Computed values

formula; space group; case; method; result
Ba₄Si₂Te₅Se₃; P1, No. 1; -; r2SCAN+SOC; 900 K intrinsic carrier concentration 4.2e+15 cm⁻³
BaTm₂O₄; Pnma, No. 62; at 600 K; r2SCAN meta-GGA; "phonon thermal conductivity in the a direction inside one 100 nm grain 2.1 W/(m·K); κ_L ∥ b (within one 100 nm grain) 4.3 W/(m·K); lattice contribution to the thermal conductivity along c within one grain of size 100 nm 1.9 W/(m·K)"